LiRuGe (space group P4/nmm)
functional: DFT-PBEsol
magnetic moment: 0.00 μB/atom

Cs2Mg(CO3)2 (space group R-3m)
functional: HSE06+D3
magnetic moment: 0.00 μB/atom

BiTeI (space group P3m1)
functional: r2SCAN+rVV10
magnetic moment: 0.00 μB/atom

TaNbMo (space group Fmm2)
functional: DFT-r2SCAN
magnetic moment: 0.00 μB/atom

Te2I (space group C2/m)
functional: rev-vdW-DF2
magnetic moment: 0.00 μB/atom

GaGeSe (space group P-3m1)
functional: r2SCAN+rVV10
magnetic moment: 0.00 μB/atom

BiCl3 (space group Pnma)
functional: r2SCAN+rVV10
magnetic moment: 0.00 μB/atom

orthorhombic NaBF4
functional: DFT-r2SCAN
magnetic moment: 0.00 μB/atom

Cs4GeO4 (space group P-1)
functional: DFT-r2SCAN
magnetic moment: 0.00 μB/atom

MgPtGe (space group Pnma)
functional: DFT-r2SCAN
magnetic moment: 0.00 μB/atom

IrPtGe (space group Pnma)
functional: DFT-r2SCAN
magnetic moment: 0.00 μB/atom

SrMgF4 (space group Cmc2_1)
functional: DFT-r2SCAN
magnetic moment: 0.00 μB/atom

Mg8B5N10I (space group Imma)
functional: DFT-r2SCAN
magnetic moment: 0.00 μB/atom

LiBe4AlN4 (space group C2/m)
functional: DFT-r2SCAN
magnetic moment: 0.00 μB/atom

TaW (space group P4/nmm)
functional: DFT-PBE
magnetic moment: 0.00 μB/atom

Cu4TeI2 (space group P-3m1)
functional: HSE06+D3
magnetic moment: 0.00 μB/atom

ErNiGe3 (space group Cmmm)
functional: DFT-r2SCAN
remark: 4f moments left out
magnetic moment: 0.00 μB/atom

ThMnGe (space group P4/nmm)
functional: DFT-PBE
magnetic moment: 0.00 μB/atom

CsTlF2 (space group P2_1/m)
functional: DFT-r2SCAN
magnetic moment: 0.00 μB/atom

rock-salt ZrO (space group Fm-3m)
functional: r2SCAN+rVV10
magnetic moment: 0.00 μB/atom

SrLaRh2Si2 (space group P4/nmm)
functional: r2SCAN+rVV10
magnetic moment: 0.00 μB/atom

ZrPt2Zn (space group Fm-3m)
functional: DFT-r2SCAN
magnetic moment: 0.00 μB/atom

InAsO4 (space group P3_121)
functional: DFT-PBEsol
magnetic moment: 0.00 μB/atom

LiZr2Os3Si3 (space group Amm2)
functional: DFT-r2SCAN
magnetic moment: 0.00 μB/atom

cubic VFeSb
functional: DFT-r2SCAN
magnetic moment: 0.00 μB/atom

OsPt3B (space group P-3m1)
functional: DFT-r2SCAN
magnetic moment: 0.00 μB/atom

YPS4 (space group P-1)
functional: r2SCAN+rVV10
magnetic moment: 0.00 μB/atom

defect chalcopyrite ZnGa2Te4 (space group I-4)
functional: DFT-r2SCAN
magnetic moment: 0.00 μB/atom

Lu2Te3 (space group Fddd)
functional: r2SCAN+rVV10
magnetic moment: 0.00 μB/atom

PbZrSi2O8 (space group C2/m)
functional: r2SCAN+rVV10
magnetic moment: 0.00 μB/atom

AgAuS2 (space group P2_1/c)
functional: DFT-r2SCAN
magnetic moment: 0.00 μB/atom

ThNBr (space group P4/nmm)
functional: r2SCAN+D4
magnetic moment: 0.00 μB/atom